Simulation summary

Task: estimate the optB88-vdW//r2SCAN+rVV10 result for the reaction Si-H* + GeCl4 → Si-Cl* + GeHCl3 on Si₀.₅Ge₀.₅(100)-(2×1) slab with one H adsorbed on each atom of the surface dimers (1.22 nm² cell) (remark: r2SCAN+rVV10 missed its lab check on barriers; one random arrangement of the alloy).
Answer: activation barrier relative to the adsorbed state 1.16 eV and transition-state energy relative to the separated reactants 0.69 eV

Q: What does optB88-vdW//r2SCAN+rVV10 give for the reaction MoCl5 → MoCl4* + Cl* at a full inhibitor layer of butanethiol (bound by BuSH → C4H9S* + ½ H2; 6.1 per nm²) on pristine Co(0001) (1.47 nm² cell) (remark: not checked against measurements; a surface atom is drawn up, over an unknown barrier; from a constrained structure, not a true saddle; the adsorbed precursor is ionized, so this holds only at about one per cell)?
A: The activation barrier relative to the adsorbed state is 3.13 eV.

Task: estimate the rev-vdW-DF2//r2SCAN+rVV10 result for the reaction C-H* + RuO4 → C-(RuO4·H)* on α-cristobalite SiO₂(101) slab terminated with OCH₃ at 4.9 groups/nm² (1.63 nm² cell) (remark: r2SCAN+rVV10 missed its lab check on barriers).
Answer: activation barrier relative to the adsorbed state 0.92 eV and transition-state energy relative to the separated reactants 0.57 eV

Q: What does optB88-vdW//r2SCAN+rVV10 give for the reaction C4H9S* → C4H8 + S* + H* at a full inhibitor layer of butanethiol (bound by BuSH + OH* → C4H9S* + H2O; 3.8 per nm²) on Ru(0001) surface covered by disordered RuO₂ with 3.8 OH/nm² (Ru native-oxide model) (1.57 nm² cell) (remark: r2SCAN+rVV10 missed its lab check on layers' densities and losses; its electronic state is in doubt; one patch of a glass that a learned potential made)?
A: The ΔE‡ is 1.65 eV, the reaction energy with products adsorbed is 0.87 eV, the energy of reaction to the separated products is 1.73 eV and the energy cost of desorbing the volatile by-product is 0.86 eV.